Crystal & Symmetry & Case & Functional & Remark & Result \\
\hline
Ta2NbVS8 & Pmm2 & - & LDA & doubtful & spin polarisation near the Fermi level -2.03 % \\
HfTa$_{2}$MoO$_{6}$ & #146 & - & PBEsol & - & spin polarisation near the Fermi level 5.45 % \\
FeIr7 & Fm-3m & at 20 GPa & AM05 & not the ground state & spin polarisation near the Fermi level 5.80 %; largest spin moment on one atom 0.847 μB \\
V3Fe5 & R32 & on the lattice of Mn3Fe5 & r2SCAN & doubtful: two programs disagree under PBEsol & spin polarisation near the Fermi level -15.05 %; largest spin moment on one atom 2.619 μB \\
Au2CrO2 & P-3m1 & - & PBEsol+U & - & spin polarisation near the Fermi level 80.93 %; largest spin moment on one atom 2.813 μB \\
Sc$_{4}$HfTiIn$_{6}$ & #139 & (001)-plane biaxial strain: +1.5% & r2SCAN & - & spin polarisation near the Fermi level 19.49 %; largest spin moment on one atom 0.947 μB \\
VMo$_{2}$S$_{3}$Se$_{3}$ & #156 & - & rVV10 & - & spin polarisation near the Fermi level -9.31 %; shear modulus (Hill average) 29.27 GPa; Young's modulus (Hill average) 72.55 GPa; elastic constant C11 140.7 GPa; elastic constant C12 12.98 GPa; elastic constant C13 25.56 GPa \\
RhNi$_{3}$ & #139 & constrained to the CoNi$_{3}$ lattice & HSE06 & - & spin polarisation near the Fermi level -48.87 %; largest spin moment on one atom 1.045 μB \\
InMnSn & P4/nmm & - & TM & doubtful & spin polarisation near the Fermi level -38.26 % \\
Hf$_{3}$V$_{3}$C$_{5}$N & #123 & - & optB88-vdW & doubtful & spin polarisation near the Fermi level 13.29 % \\
MnCuZn$_{6}$ & #123 & (001)-plane biaxial strain: +2% & r²SCAN+rVV10 & doubtful & spin polarisation near the Fermi level -29.05 %; energy relative to the unstrained cell 3.200 meV/atom \\
TiCoGe & #189 & (0001)-plane biaxial strain: +2.4% & BEEF-vdW & - & spin polarisation near the Fermi level 7.54 %; largest spin moment on one atom 0.529 μB; energy relative to the unstrained cell 7.595 meV/atom; mean in-plane stress, positive in tension 3.619 GPa \\
NbWTiO$_{9}$ & #156 & constrained to the NbWIrO$_{9}$ lattice & r2SCAN & - & spin polarisation near the Fermi level -81.07 % \\
Mo$_{3}$Ni & #223 & constrained to the Ta$_{3}$Ni lattice & HSE06 & - & spin polarisation near the Fermi level -9.49 %; largest spin moment on one atom 0.343 μB \\
VMg$_{3}$Se$_{4}$ & #215 & - & r2SCAN & - & spin polarisation near the Fermi level 100 %; largest spin moment on one atom 2.446 μB \\
Pt$_{7}$Ni$_{2}$ & #162 & at 5 GPa & r2SCAN & doubtful & spin polarisation near the Fermi level -28.64 % \\
Ru$_{2}$Co$_{3}$Ag & #123 & - & vdW-DF2 & - & spin polarisation near the Fermi level -17.18 %; largest spin moment on one atom 1.305 μB \\
cubic perovskite BaRuO3 & Pm-3m & - & LDA (VWN) & - & spin polarisation near the Fermi level 2.34 % \\
VRuIr$_{2}$O$_{8}$ & #71 & - & HSE06 & - & spin polarisation near the Fermi level 88.04 %; highest zone-centre vibration of the computed cell 764.1 cm⁻¹; largest spin moment on one atom 1.115 μB \\
Mn$_{4}$Pd$_{3}$Pt & #123 & - & AM05 & not the ground state; doubtful & spin polarisation near the Fermi level -40.85 % \\
VZn$_{3}$ & #194 & - & AM05 & doubtful & spin polarisation near the Fermi level 28.69 % \\
ZrNb₂ReS₈ & P3m1 & (0001)-plane biaxial strain: -1.6% & HSE06+D3(BJ) & doubtful & spin polarisation near the Fermi level -30.94 %; energy relative to the unstrained cell 7.664 meV/atom; mean in-plane stress, positive in tension -4.330 GPa \\
MnFe$_{2}$S$_{4}$ & #12 & - & PBEsol & - & spin polarisation near the Fermi level 4.55 % \\
CoRh & #38 & - & PBEsol & - & spin polarisation near the Fermi level 14.26 %; shear modulus (Hill average) 108.9 GPa; Young's modulus (Hill average) 283.9 GPa; Poisson's ratio (Hill average) 0.304; longitudinal speed of sound in a polycrystal 5.911 km/s; transverse speed of sound in a polycrystal 3.138 km/s \\
K$_{2}$Ti$_{2}$F$_{4}$BrCl$_{3}$ & #107 & - & r2SCAN & - & spin polarisation near the Fermi level 99.56 %; largest spin moment on one atom 0.791 μB; energy of mixing from KTiF2Cl2 and KTiF2Br2 in the P4/mmm structure 1.927 meV/atom \\
CrNi2 & P63/mmc & - & PBEsol & doubtful & spin polarisation near the Fermi level -4.07 %; largest spin moment on one atom 0.076 μB \\
Ti$_{2}$Cu$_{3}$Ga & #123 & constrained to the Ti$_{2}$Ru$_{3}$Ga lattice & rVV10 & - & spin polarisation near the Fermi level 4.59 %; largest spin moment on one atom 0.422 μB \\
Ti$_{3}$Cu & #225 & - & r²SCAN-L & - & spin polarisation near the Fermi level -6.51 %; largest spin moment on one atom 1.237 μB \\
CdCo$_{3}$Ge$_{2}$ & #191 & - & LDA & doubtful & spin polarisation near the Fermi level -19.87 % \\
Y$_{4}$NbV$_{3}$Si$_{4}$ & #121 & - & r2SCAN & doubtful & spin polarisation near the Fermi level 14.16 %; largest spin moment on one atom 1.129 μB \\
ErZnAsO & #166 & constrained to the LaZnAsO lattice & PBEsol & - & spin polarisation near the Fermi level -92.31 %; largest spin moment on one atom 2.635 μB \\
VF$_{3}$ & #221 & - & r2SCAN & - & spin polarisation near the Fermi level 100 %; largest spin moment on one atom 1.660 μB \\